TlSr2ScV2O10 in P-1
functional: DFT-r2SCAN
bulk modulus K: 86 GPa

α-Y$_2$Si$_2$O$_7$
functional: DFT-r2SCAN
bulk modulus K: 137 GPa
experiment: Y2Si2O7 (γ, P21/c): bulk modulus 112 GPa (ceramic)

Fe5Co4Si in Cmmm
functional: DFT-r2SCAN
bulk modulus K: 204 GPa

WNi6In in P-3m1
functional: DFT-r2SCAN
bulk modulus K: 211 GPa